Computed values

## Y2RuPt (#123)
r²SCAN results
reflectance at a wavelength of 450 nm: 44 %
reflectance at a wavelength of 550 nm: 45 %
reflectance at a wavelength of 633 nm: 47 %
reflectance at a wavelength of 650 nm: 48 %

## ZnVP2O7 (#2)
r²SCAN+U results
ratio of bulk modulus to shear modulus: 1.56
speed of longitudinal sound waves: 6.21 km s⁻¹
shear sound velocity: 3.65 km s⁻¹
Debye sound velocity vD: 4.04 km s⁻¹
TD: 540 K
minimum lattice contribution to the thermal conductivity: 1.5 W/m-K

## Li2ZnGeS4 (Pc)
r²SCAN results
stiffness coefficient c44: 24.7 GPa
stiffness coefficient c55: 23.1 GPa
stiffness coefficient c66: 17.9 GPa
stiffness coefficient c15: -0.1 GPa
stiffness coefficient c25: -0.3 GPa
stiffness coefficient c35: 0.8 GPa

## NaGdRhH6 (F-43m)
r²SCAN results
hydrogen 1s occupation number per atom: 1.2
occupied H 1s band center relative to the Fermi level: -5.94 eV

## RbSrCrO4 (#11)
HSE results
maximum absolute local magnetic moment on Cr (atomic-sphere integration): 0.77 μB

## Sr3Pt3Ga8 (#12)
r²SCAN results
interband imaginary permittivity ε″ at 0.5 eV: 66
interband imaginary permittivity ε″ at 0.75 eV: 56
interband imaginary permittivity ε″ at 1 eV: 41
interband imaginary permittivity ε″ at 1.25 eV: 40
interband imaginary permittivity ε″ at 1.5 eV: 29
interband imaginary permittivity ε″ at 2 eV: 23

## Ta6Nb3Ru (#11)
r²SCAN results
electronic density of states at the Fermi level N(EF): 1.08 per eV per atom

## Sc3Hf2Al3 (Immm)
r²SCAN results
interband imaginary permittivity ε″ at 3 eV: 15
interband imaginary permittivity ε″ at 5 eV: 7.3

## Sr2CuZn3Ge4 (P-4m2)
r²SCAN results
Sr 4d contribution to N(EF) in states per eV per Sr atom: 0.25
Cu 3d contribution to N(EF) in states per eV per Cu atom: 0.16
Zn 3d contribution to N(EF) in states per eV per Zn atom: 0.015
Ge 4s contribution to N(EF) in states per eV per Ge atom: 0.025
Ge 4p contribution to N(EF) in states per eV per Ge atom: 0.40

## V2FePtN (#123)
r²SCAN results
remark: metallic, and in good metals electrons carry most of the heat
ratio of bulk modulus to shear modulus: 1.64
speed of longitudinal sound waves: 6.09 km s⁻¹
shear sound velocity: 3.53 km s⁻¹
Debye sound velocity vD: 3.92 km s⁻¹
TD: 511 K
minimum lattice contribution to the thermal conductivity: 1.4 W/m-K

## Sc3Zr5N8 (#166)
r²SCAN results
bulk elastic modulus: 244 GPa

## FrMgInF6 (#74)
r²SCAN + spin-orbit coupling results
valence-band spin splitting: 0.00 meV
linear-in-k valence-band spin-splitting parameter: 0.00 eV Å
conduction-band spin splitting: 0.00 meV
conduction band spin splitting parameter αc: 0.00 eV Å

## Cu2MnSb (#123)
r²SCAN results
abs. cross section per particle volume (small sphere in water, 400–700 nm): 16 μm²/μm³
abs. cross section per particle volume (small sphere in water, 700–1350 nm): 5.5 μm²/μm³

## FeAlSb6 (#12)
r²SCAN+rVV10 results
unsigned on-site spin magnetic moment (Fe, w/ SOC): 1.41 μB

## Y2ScZn (Imm2)
r²SCAN results
first-neighbor distance r(Sc–Zn): 2.81 angstrom
first-neighbor distance r(Y–Zn): 3.10 angstrom

## Ca2PdPt3Si4 (#115)
r²SCAN results
remark: metallic, and in good metals electrons carry most of the heat
ratio of bulk modulus to shear modulus: 3.19
speed of longitudinal sound waves: 4.76 km s⁻¹
shear sound velocity: 2.24 km s⁻¹
Debye sound velocity vD: 2.52 km s⁻¹
TD: 290 K
minimum lattice contribution to the thermal conductivity: 0.77 W/m-K

## BaMn2Ti2O7 (#44)
r²SCAN+U results
ratio of bulk modulus to shear modulus: 2.69
speed of longitudinal sound waves: 5.82 km s⁻¹
shear sound velocity: 2.90 km s⁻¹
Debye sound velocity vD: 3.25 km s⁻¹
TD: 408 K
minimum lattice contribution to the thermal conductivity: 1.1 W/m-K

## C15H16INO3 (#4)
r²SCAN+rVV10 results
me* (DOS): 7.0 m_0
conduction-band effective DOS at 300 K: 4.7e+20 cm⁻³
ΔE to next CB: 0.00 eV
effective hole mass: 14 m_0
valence band DOS mass: 7.7 m_0
effective density of states in the valence band at 300 K: 5.4e+20 cm⁻³

## ZrRuAs (#62)
r²SCAN results
formation energy from the elements: -0.95 eV per atom

## LaZnSn (#187)
r²SCAN results
abs. cross section per particle volume (small sphere in water, 400–700 nm): 14 μm²/μm³
abs. cross section per particle volume (small sphere in water, 700–1350 nm): 4.2 μm²/μm³

## SrRuAgP (P4/nmm)
r²SCAN results
Vzz(Sr): -6.85 ×10²¹ V/m²
Sr-site field-gradient asymmetry parameter: 0.00
absolute value of eQV_zz/h at the strontium nucleus: 50.5 MHz
highest zero-field quadrupole resonance frequency of the Sr nuclei: 8.42 MHz
Vzz(Ru): 6.19 ×10²¹ V/m²
Ru-site field-gradient asymmetry parameter: 0.00

## La6Ge2AsS3 (C2/m)
r²SCAN+rVV10 results
remark: metallic, and in good metals electrons carry most of the heat
ratio of bulk modulus to shear modulus: 1.68
speed of longitudinal sound waves: 4.74 km s⁻¹
shear sound velocity: 2.73 km s⁻¹
Debye sound velocity vD: 3.03 km s⁻¹
TD: 297 K
minimum lattice contribution to the thermal conductivity: 0.62 W/m-K

## ScNi5B2 (#71)
r²SCAN results
stiffness coefficient c44: 64.6 GPa
stiffness coefficient c55: 172 GPa
stiffness coefficient c66: 127 GPa

## YNb2Ru5B2 (#65)
r²SCAN results
bulk elastic modulus: 244 GPa